HSE06+D3(BJ) run on tetradymite-type Bi2Te2Se, O-on-Se substitution (O_Se), 1 in 7 finished: theoretical widest gap near the Fermi level = 0.445 eV, theoretical gap between filled and empty levels = 0.445 eV; vs observed: undoped Bi2Te2Se (R-3m): band gap = 0.29 eV (maximum of Bi2Te3-Bi2Se3 alloy series, near this composition)
WC run on Rh2CaP2 in No. 139, As-on-P substitution (As_P), 10% As finished: density of states within about 0.4 eV of the Fermi level = 0.548 states/eV per atom